With PBEsol on r2SCAN+rVV10 geometries, we obtain for a freestanding (-111)-oriented monoclinic Hf<sub>0.5</sub>Zr<sub>0.5</sub>O<sub>2</sub> (P21/c) thin film with a thickness of 6 cation layers (Hf and Zr in alternate planes, bare, doped with 2 Y for Hf and 1 O vacancy per 44 Å² cell, dopants in the middle layers) (remark: not checked against measurements) a dissolution energy of bixbyite Y<sub>2</sub>O<sub>3</sub> with displaced host cations forming monoclinic HfO<sub>2</sub> of 0.698 eV per Y and a magnitude of the doping-induced change in the vacuum-level step of 0.38 eV.
Calculations on an unsupported 6-cation-layer HfO<sub>2</sub> (101) slab cleaved from the tetragonal P42/nmc phase (indexed on a 3.6 × 3.6 × 5.2 Å cell, 1×2 cell, bare, doped with 2 Y for Hf and 1 O vacancy per 89 Å² cell, dopants in the middle layers) with one-shot HSE06 on r2SCAN+rVV10 orbitals and geometries (remark: not checked against measurements; the doped film is only metastable) yield a dissolution energy of bixbyite Y<sub>2</sub>O<sub>3</sub> with displaced host cations forming monoclinic HfO<sub>2</sub> of -0.315 eV per Y.
Calculations on an unsupported 6-cation-layer ZrO<sub>2</sub> (101) slab cleaved from the tetragonal P42/nmc phase (indexed with a = 3.6 Å, b = 3.6 Å, c = 5.2 Å, no adsorbates, Y-doped in the first cation layer, 2 Y on Zr sites and 1 O vacancy per 45 Å² cell) with one-shot HSE06 on r2SCAN+rVV10 orbitals and geometries (remark: not checked against measurements) yield a dissolution energy of bixbyite Y<sub>2</sub>O<sub>3</sub> with displaced host cations forming monoclinic ZrO<sub>2</sub> of -0.707 eV per Y.